## 4H-strontium manganese trioxide, transition: Néel
r2SCAN+U fit to orders, Monte Carlo results
T_N (fit to magnetic configurations): 151 K
experiment: Néel temperature = 270 K (4H, three-dimensional order; dimer spins align below 350 K)

## AlOF (aluminum fluoride oxide) (No. 63)
HSE06+D3 results
total magnetic moment per atom: 0.00 μB/atom

## Li1 N2 Rb1 Si1 (No. 66)
HSE06 hybrid DFT results
formation energy: -0.81 eV per atom

## CeB₆ (cerium hexaboride) (No. 221)
r2SCAN meta-GGA results
max. atomic moment: 0.95 μ_B
modulus of the electron spin polarization P(EF): 0.0 %
experiment: ordered moment = 0.7 μB (CaB6 type, for Ce, 1.3 K)

## Bi1 Br6 Cs1 Hg2 (No. 7)
HSE06 hybrid DFT results
calculated band gap Eg: 2.91 eV

## Li4 Nb1 Ni3 O8 (No. 166)
r2SCAN meta-GGA results
remark: the magnetic order is undecided
total magnetic moment per atom: 0.31 μB/atom

## Ga2 Na1 Rb1 Te4 (No. 21)
HSEsol results
total magnetic moment per atom: 0.00 μB/atom

## Br2 Cl1 Fe1 (No. 15)
r2SCAN+U+rVV10 results
largest altermagnetic splitting between spin-up and spin-down bands: 0.36 eV
average AM spin splitting: 0.058 eV
E(lowest non-altermagnetic order) − E(lowest altermagnetic order): 34.6 meV per magnetic atom

## KVS2 (R-3m)
HSE06 hybrid DFT results
calculated direct gap Eg^dir: 2.31 eV

## LiBaInAs2 (I-4m2)
HSE06 hybrid DFT results
calculated band gap Eg: 0.95 eV

## Cs2MnBr5 (P4/mmm)
r2SCAN meta-GGA results
volumetric mass density: 3.86 g/cm³
energy relative to competing phases: 4 meV/atom
cohesive energy: 2.97 eV per atom

## Al1 F6 K1 Mg1 (No. 129)
r2SCAN meta-GGA results
formation energy: -3.64 eV per atom

## Ac1 Al3 Pd2 (No. 63)
r2SCAN meta-GGA results
volumetric mass density: 7.33 g/cm³
energy relative to competing phases: 5 meV/atom
cohesive energy: 4.56 eV per atom
electronic density of states at the Fermi level N(EF): 0.41 per eV per atom

## Bi6 Mn6 Zn1 (No. 189)
r2SCAN meta-GGA results
formation energy: 0.04 eV per atom

## Cu1 K1 Mn1 Te2 (No. 119)
r2SCAN meta-GGA results
transport spin polarization for the optimal current direction: 0.0 %
largest altermagnetic splitting between spin-up and spin-down bands: 0.00 eV
average AM spin splitting: 0.000 eV

## CrF₃ (chromic fluoride) (No. 167)
r2SCAN meta-GGA results
total magnetic moment per atom: 0.00 μB/atom

## GdRh6Sb4 (P-6m2)
r2SCAN meta-GGA results
max. atomic moment: 7.09 μ_B
saturation magnetic polarisation Js: 0.00 T
modulus of the electron spin polarization P(EF): 0.0 %
lowest energy among non-FM spin configurations, referenced to FM: -4 meV per magnetic atom

## RhBC3N3 (C2/m), no spin
r2SCAN meta-GGA results
formation energy: 0.17 eV per atom

## Sn4 V6 Y1 (No. 166), spin-restricted
r2SCAN meta-GGA results
G: 67 GPa
Young's modulus: 171 GPa

## Cl3 Hf1 N3 Ti2 (No. 13)
r2SCAN+rVV10 results
G: 36 GPa
Young's modulus: 87 GPa

## K3RuO4 (P-1)
r2SCAN meta-GGA results
atomic volume: 17.1 Å³/atom

## F3 Na4 O2 Sc1 (No. 166)
r2SCAN meta-GGA results
total magnetic moment per atom: 0.00 μB/atom

## tetragonal scheelite lutetium orthoniobate
HSE06 hybrid DFT results
calculated band gap Eg: 5.35 eV

## KLi(NO3)2 (R-3)
r2SCAN meta-GGA results
formation energy: -1.03 eV per atom